DFT results

Q: What does r2SCAN meta-GGA give for substitutional Sb on a threefold-coordinated Si site with three O neighbors near the 4H-SiC/SiO2 interface (polar faces) (d = 4.6 Å into a-SiO2 from interface 1, 4H-SiC(0001) Si face / a-SiO2) (remark: one site in one model; shallow levels aren't counted)?
A: The charge state of lowest formation energy for E_F from E_v to E_c of 4H-SiC is 0.00 e.

Task: estimate the transition-state theory on ωB97M-V//r²SCAN+rVV10 result for the reaction SiMe(NMe2)3 → SiC7H21N3(H)* (in which the surface's O-H bond parts, with what it took from the surface in brackets; SiMe(NMe2)3 = tris(dimethylamino)(methyl)silane) on amorphous SiO2 surface bearing 4.1 OH groups per nm² (cell footprint 1.45 nm², gas pressure set to 10 Pa) (remark: r2SCAN+rVV10 missed its lab check on sticking probabilities; one patch of a glass that a learned potential made; the reference surface relaxed to a lower form; the slab has a lower form).
Answer: log10 of the back-reaction rate constant in s⁻¹ at 250 °C 9.4